DFT results

Formula, Space group, Functional, E_form [eV per atom], lab value
Na2Si6O13, "P2_1/c, no. 14", r2SCAN, -2.89, -
LiNbO3-type ZnSnO3, "R3c, no. 161", r2SCANh, -1.75, -
Ba16TiOsW6O40, Cm, r2SCAN, -2.86, -
Sr3Cr4P4, "I4/mmm, no. 139", r2SCAN+rVV10, -0.80, -
HfNiPb, "F-43m, no. 216", r2SCAN, -0.40, -
Ge2SeS, "R3m, no. 160", r2SCAN+rVV10, -0.25, -
W2Si, "P4_2/mnm, no. 136", r2SCAN, 0.02, -
Ni8O7(O2), "R-3m, no. 166", r2SCAN+U+rVV10, -1.13, -
PdTaO4, "Cmmm, no. 65", r2SCAN, -1.91, -
VReTe2O12, P21, r2SCAN+rVV10, -1.49, -
BaSrV4N8, "P-31m, no. 162", r2SCAN, -1.19, -
Ti2VP3O14, "R-3, no. 148", r2SCAN+U, -2.68, -
Sc3IrS6, "Fdd2, no. 43", r2SCAN+rVV10, -1.71, -
As2O3, "Pccn, no. 56", r2SCAN, -1.21, As2O3 (phase not stated): formation enthalpy = -155 kcal/mol (298 K)
RhBi, Cmcm, PBEsol, -0.09, -
BeHf4Zr2Cl12, "P1, no. 1", r2SCAN+rVV10, -1.88, -
Li2Hg3Cd6GeTe4Se8, P-4, r2SCAN+rVV10, -0.57, -
FeCo2Si3, "Cmmm, no. 65", r2SCAN, -0.32, -
Ti8C2N3, C2/m, r2SCAN, -1.32, -
Fe2Mo3O12, "Pbcn, no. 60", r2SCAN, -1.96, Fe2Mo3O12 (P21/c): formation enthalpy = -702 kcal/mol (298 K)
K2MgSe2, "Ibam, no. 72", r2SCAN+rVV10, -1.46, -
B6Sb, P-3m1, r2SCAN, 0.13, -
Cs3VTe4, "Pnma, no. 62", r2SCAN+rVV10, -0.99, -
BaSrBi6, "P4/mmm, no. 123", r2SCAN+rVV10, -0.53, -